ZrO2:Fe (12.5 cat%) in the monoclinic P21/c phase with compensating V_O on 3.12% of sites, σ = 0, single SQS configuration, Zr28Fe4O62; PBEsol (remark: not checked against measurements); smallest pseudocubic lattice constant 5.095 angstrom; length of the middle pseudocubic axis 5.192 angstrom; longest pseudocubic lattice constant 5.267 angstrom
CpH adsorbed on N/Ti-terminated TiN(100); optB88-vdW//rev-vdW-DF2 (remark: the same calculation in rev-vdW-DF2 missed its lab check); adsorption energy (negative values indicate binding) -0.80 eV; formation energy referenced to gas-phase CH4 and H2 5.17 eV
non-crystalline Si3N4 with 4.3 surface NH2 and 4.3 surface NH per square nanometer, reaction N-H* + HfCp(NMe2)3 → N-Hf(C5H5)(NMe2)2* + HNMe2 (HfCp(NMe2)3 = (cyclopentadienyl)tris(dimethylamido)hafnium) at a full inhibitor layer of butyltrihydroxysilane (bound by Si(nBu)(OH)3 + NH2* → SiC4H11O3* + NH3; 3.4 per nm²), less one molecule per cell,, surface cell area 1.16 nm²; r²SCAN+rVV10 (remark: an unconfirmed saddle; one patch of a glass that a learned potential made; the reference layer relaxed to a lower form; the slab has a lower form); shorter reacting H–N bond distance at the saddle point 1.05 angstrom; longer reacting H-N distance at the transition state 1.88 angstrom; shorter reacting Hf–N bond distance at the saddle point 2.25 angstrom; longer reacting Hf-N distance at the transition state 2.95 angstrom
a shorted capacitor of wurtzite Al0.67Sc0.33N (0001) between Ti-ended TiC(111) electrodes, 8 cation planes thick, ordered alloy with zigzag chains of the rarer cation, rock-salt TiC strained to fit the film, abrupt single-domain model; r²SCAN+rVV10 (remark: not checked against measurements); average out-of-plane polar cation–anion displacement in the bulk 0.50 angstrom